crystal, symmetry, system, theory, remark, result
Mg3NiPd12B2, No. 160, "double counting: fixed, bands: pbesol, kelvin: 600", PBEsol+DMFT at 600 K with a fixed double counting, -, "percentage of magnetic-ion-derived states at the poorer edge of the DMFT gap Eg, reported as 0 if Eg is zero or set by a wide band 0.00 %"
InGe3N5, No. 9, -, r2SCAN meta-GGA, -, V/N 13.2 Å^3/atom
MgNi2Pd9Te2, No. 6, -, r2SCAN meta-GGA, the magnetic order is undecided, highest magnetic moment on any atom 1.20 μB; saturation magnetic polarisation Js 0.15 T; modulus of the electron spin polarization P(EF) 42 %; energy of the lowest non-ferromagnetic order relative to the ferromagnetic state 1 meV per magnetic atom
ScMn3P3, No. 160, -, r2SCAN+rVV10, -, net spin moment 0.00 μB/atom
NiPdGe, No. 189, -, r2SCAN meta-GGA, -, B0 180 GPa
B2PS, P-3m1, -, r2SCAN+rVV10, -, formation energy from the elements -0.42 eV/atom
ScRh3O6, No. 14, -, r2SCAN meta-GGA, -, calculated density 6.88 g cm⁻³; formation energy with respect to competing phases 25 meV atom⁻¹; crystal binding energy relative to isolated atoms 5.35 eV/atom
B-phase vanadium dioxide, -, -, r2SCAN meta-GGA, -, interstitial lithium storage capacity 79 mAh/g; max. Li insertion strain (fully filled) 4.6 %